Simulation summary

Q: What does HSE give for Rb3P (Fm-3m, No. 225)?
A: The theoretical least direct gap is 1.50 eV.

Q: What does r²SCAN give for BeB2O4 (P-42m, No. 111)?
A: The theoretical least direct gap is 7.28 eV.

Task: estimate the HSE result for NaMn2FeO6 (Pmc21, No. 26).
Answer: theoretical least direct gap 2.72 eV

Task: estimate the HSE result for K2Al2As2O7 (P-3m1, No. 164).
Answer: theoretical least direct gap 5.71 eV

Task: estimate the HSE result for Pb2OF2 (P42/nmc, No. 137).
Answer: theoretical least direct gap 4.09 eV

When LiPF6 (R-3) is measured, the density is 2.84 g/cm³.
Q: What does r²SCAN0 give for LiPF6 (Fm-3m)?
A: The theoretical least direct gap is 12.00 eV, the density is 2.70 g/cm³ and the energy above competing phases is 9 meV/atom.

Task: estimate the HSE result for Sm4Fe3GeO12 (P1, No. 1) (remark: 4f levels left out).
Answer: theoretical least direct gap 1.91 eV

Q: What does HSE give for Co3InSnS2 (R-3m, No. 166)?
A: The theoretical least direct gap is 0.83 eV.